DFT results

Calculations on the reaction [C7H5O2]* + Ru(tmm)(CO)3 → [C7H5O2]Ru(tmm)(CO)2* + CO (Ru(tmm)(CO)3 = tricarbonyl(trimethylenemethane)ruthenium) at a full inhibitor layer of benzoic acid (bound by PhCOOH + OH* → C7H5O2* + H2O; 0.7 per nm²) on methylated a-SiO2 slab modeling SiOCH, bearing 2.8 Si-CH3 groups and 1.4 OH groups per nm² (at a gas pressure of 10 Pa, in a 1.45 nm² simulation cell) with transition-state theory on ωB97M-V//r2SCAN+rVV10 (remark: not checked against measurements; an unconfirmed saddle; one patch of a glass that a learned potential made; the slab may have a lower form; with estimated vibrations) yield a log10 of the net turnover frequency in s⁻¹ at 150 °C, neglecting competing reactions of -15.0, a log10 of the net turnover frequency in s⁻¹ at 250 °C, neglecting competing reactions of -12.3 and a log10 of the net turnover frequency in s⁻¹ at 350 °C, neglecting competing reactions of -10.4.